DFT results

Task: estimate the r²SCAN result for the (110) surface plane of GeNb4Ni [I422] (spin-paired calculation).
Answer: surface energy 2.60 J/m²

Q: What does r²SCAN give for the (101) surface of Fe5RuBe4Si6 [I4/mmm] (no spin)?
A: The surface energy is 2.18 J/m².